First-principles data

zinc-blende silicon carbide, Si vacancy, ground-state configuration in each charge state
functional: HSE06
remark: the spin is unsure; not checked against measurements
defect relaxation volume for q = 0: 3.7 Å3
minimum dE_f/dε over defect orientations for biaxial tensile strain in the (001) plane, charge state 0: -96 meV/%
largest (most positive or least negative) strain derivative of the formation energy among defect orientations, (001) biaxial tension, q = 0: -58 meV/%
dE_f/dε for uniaxial stress ∥ [110] (ε > 0 in tension, q = 0, min. over orientations): -51 meV/%
strain sensitivity of the defect formation energy under [110] uniaxial tensile stress, signed maximum over orientations (q = 0): -31 meV/%